1. In₃Cu₃Sb₂ (Pmm2): PET-OMat-S (machine-learned potential) lowest optical phonon frequency at Γ (imaginary shown as negative) 16.38 cm-1